{"compound": "C20H20N4O18Tb2", "space_group": "P-1, #2", "method": "r²SCAN+rVV10", "H–O nearest-neighbor distance [Å]": 0.97, "N–H nearest-neighbor distance [Å]": 1.03, "H–C nearest-neighbor distance [Å]": 1.08, "C–O nearest-neighbor distance [Å]": 1.25, "N–C nearest-neighbor distance [Å]": 1.32, "closest C–C contact distance [Å]": 1.38}
{"compound": "Bi3 O14 Ru4 Y1", "space_group": "R-3m, #166", "method": "r2SCAN", "V/N [A^3/atom]": 12}
{"compound": "Au2 Ni1 Y8", "space_group": "C2/m, #12", "method": "r2SCAN", "shear modulus [GPa]": 21.9, "Young's modulus (Y) [GPa]": 58.1, "ν": 0.33, "density [g/cm^3]": 6.58, "inverse volume compressibility [GPa]": 55.3, "A_U": 1.5}
{"compound": "Bi1 F1 O1", "space_group": "Pbcm, #57", "method": "r²SCAN shifted to the HSE06 gap", "RI at 589 nm (along a)": 2.10, "n_b(589 nm)": 2.20, "index of refraction along c at a wavelength of 589 nm": 2.19, "lab value": "Bi1 F1 O1 (zavaritskite, P4/nmm): refractive index 2.213 (at 589 nm, in the basal plane), refractive index 2.213 (at 589 nm)"}